Calculated properties

Within PBEsol on r²SCAN geometries, Pb replacing Ti at the I2 fault, (0001) plane, in hexagonal titanium (space group P63/mmc) (remark: not checked against measurements) is found to have an E_seg at the site nearest the fault plane, negative for binding of -0.466 eV.

Within PBEsol on rescaled r²SCAN geometries (VASP), one S atom replacing Si at a (6,2) stacking fault (double Shockley type) on the (0001) plane of hexagonal silicon carbide (space group P63mc) (4H, Zhdanov sequence towards the Si face, q = 0) (remark: not checked against measurements; a lower structure may be missing) is found to have an E_seg (site nearest the SF plane vs. bulk k site, negative = bound) of -0.158 eV and a segregation energy (on the site near the fault that is lowest in r2SCAN, but not in this method, negative if bound, from the bulk's cubic site) of -0.156 eV.